## monoclinic hafnium oxide, Al–vacancy complex (AlHf–VO), most favourable atomic arrangement for each defect charge
DFT-HSE06 results
remark: not checked against measurements
min eig(Pij), elastic dipole tensor, q = +1, EF − E_VBM = 0 (positive for expansion): -13.1 eV
second-largest principal value of the elastic dipole tensor Pij at q = +1 with the Fermi level at the valence band edge (positive sign for expansion): -5.7 eV
elastic dipole tensor, max. principal value (q = +1, EF at VBM, > 0 for expansion): 0.6 eV

## wurtzite gallium nitride [No. 186], P in an interstitial position (P(i)), at the global minimum of its migration energy profile
DFT-r2SCAN results
remark: not checked against measurements
min eig(Pij), elastic dipole tensor, q = +3, EF − E_VBM = 0 (positive for expansion): 21.9 eV
second-largest principal value of the elastic dipole tensor Pij at q = +3 with the Fermi level at the valence band edge (positive sign for expansion): 21.9 eV
elastic dipole tensor, max. principal value (q = +3, EF at VBM, > 0 for expansion): 28.9 eV

## wurtzite AlN [P63mc], interstitial Ag, in the lowest form on its migration path
DFT-PBEsol results
remark: not checked against measurements
min eig(Pij), elastic dipole tensor, q = +1, EF − E_VBM = 0 (positive for expansion): 16.1 eV
second-largest principal value of the elastic dipole tensor Pij at q = +1 with the Fermi level at the valence band edge (positive sign for expansion): 17.7 eV
elastic dipole tensor, max. principal value (q = +1, EF at VBM, > 0 for expansion): 30.0 eV

## zincite (zinc oxide), Zn interstitial (Zn(i)), most favourable atomic arrangement for each defect charge
DFT-r2SCAN results
remark: not checked against measurements
min eig(Pij), elastic dipole tensor, q = +2, EF − E_VBM = 0 (positive for expansion): 11.0 eV
second-largest principal value of the elastic dipole tensor Pij at q = +2 with the Fermi level at the valence band edge (positive sign for expansion): 14.9 eV
elastic dipole tensor, max. principal value (q = +2, EF at VBM, > 0 for expansion): 14.9 eV

## 3C-silicon carbide [No. 216], O–H complex (O(C)–H(i)), most favourable atomic arrangement for each defect charge
DFT-r2SCAN results
remark: not checked against measurements
min eig(Pij), elastic dipole tensor, q = +1, EF − E_VBM = 0 (positive for expansion): 1.4 eV
second-largest principal value of the elastic dipole tensor Pij at q = +1 with the Fermi level at the valence band edge (positive sign for expansion): 1.8 eV
elastic dipole tensor, max. principal value (q = +1, EF at VBM, > 0 for expansion): 13.6 eV

## Si2N2O [Cmc21], interstitial Ru, in the lowest form on its migration path
DFT-PBEsol results
remark: a rival form or path lies close; the supercell may bias an open shell's anisotropy; not checked against measurements
min eig(Pij), elastic dipole tensor, q = +1, EF − E_VBM = 0 (positive for expansion): -3.8 eV
second-largest principal value of the elastic dipole tensor Pij at q = +1 with the Fermi level at the valence band edge (positive sign for expansion): -3.4 eV
elastic dipole tensor, max. principal value (q = +1, EF at VBM, > 0 for expansion): -0.4 eV

## alpha-quartz silica, O interstitial (O(i)), most favourable atomic arrangement for each defect charge
DD-r²SCAN results
remark: not checked against measurements
lowest eigenvalue of the elastic dipole tensor in charge state 0 (positive for lattice expansion): -1.0 eV
second-largest principal component of the elastic dipole tensor for charge state 0 (positive if the defect expands the lattice): 0.0 eV
maximum eigenvalue of the elastic dipole tensor Pij for q = 0 (positive = expansive): 12.4 eV

## theta-alumina, H in an interstitial position (H(i)), at the global minimum of its migration energy profile
DFT-PBEsol results
remark: not checked against measurements
min eig(Pij), elastic dipole tensor, q = +1, EF − E_VBM = 0 (positive for expansion): -1.2 eV
second-largest principal value of the elastic dipole tensor Pij at q = +1 with the Fermi level at the valence band edge (positive sign for expansion): 3.1 eV
elastic dipole tensor, max. principal value (q = +1, EF at VBM, > 0 for expansion): 5.8 eV